Compound & Symmetry & Functional & E_f [eV atom⁻¹] \\
\hline
tetragonal Pd2Cu3 & I4/mmm & r2SCAN meta-GGA & -0.1 \\
rhombohedral ordered ScSb0.5As0.5 & R-3m & r²SCAN+rVV10 & -1.4 \\
rhombohedral Tl4RuF6 & R-3c & r2SCAN meta-GGA & -1.7 \\
tetragonal NbV3O & P4/mmm & DFT (PBEsol) & -0.9 \\
Pt2AuO6 & Pnnm & r2SCAN meta-GGA & -0.3 \\
hexagonal TiTa4B10 & P6/mmm & r2SCAN meta-GGA & -0.8 \\
tetragonal MgSnP2 & P-4m2 & r²SCAN+rVV10 & -0.4 \\
monoclinic Ti2TaWC4 & P2/m & r2SCAN meta-GGA & -0.7 \\
rhombohedral NaSn2As2 & R-3m & r²SCAN+rVV10 & -0.3 \\
hexagonal LaPdAs & P63/mmc & DFT (PBEsol) & -1.3 \\
CoMoN2 & P63/mmc & r2SCAN meta-GGA & -0.3 \\
monoclinic ZnSi3ON4 & C2/m & r2SCAN meta-GGA & -1.4 \\